Simulation summary

Q: What does PBEsol+DMFT give for Nb2Fe in I4/mmm?
A: The long-time d-shell moment in the paramagnet (maximum over sites) is 0.695 μ_B, the largest equal-time local magnetic moment of any d shell is 1.882 μ_B and the quasiparticle mass renormalization is 1.712.

Q: What does LDA give for MnCrB4 in P6/mmm (2:2 superlattice)?
A: The magnetic moment per atom is 0.24 μB per atom.

Task: estimate the PBEsol result for HfZrTiN in Cm (2 + 2 superlattice).
Answer: density of states within about 0.4 eV of the Fermi energy 0.734 states/eV per atom

Q: What does PET-OMAD-S (machine-learned potential) give for AlGaTeSSe in Pc (2:2 superlattice)?
A: The E_f is -0.60 eV per atom.

Q: What does PBEsol give for LaGaTe2 in Pmn21?
A: The m_e* is 0.49 m₀.

Task: estimate the PBEsol result for AgAu in Pbcm (2:2 superlattice).
Answer: average volume per atom 16.8 Å^3/atom

Q: What does PBEsol give for LaFeO3 in Pm-3m?
A: The computed bandgap energy is 0.00 eV.

Q: What does vdW-DF2 give for MnCuCo4Sn2 in P4/mmm (1 + 1 superlattice) (remark: doubtful: it relaxed to a cell whose proportions differ from the given one's by over 8%)?
A: The density of states within about 0.4 eV of the Fermi energy is 1.099 states/eV per atom, the spin polarization ratio near the Fermi energy is -14.46 % and the maximum local spin moment is 3.169 μ_B.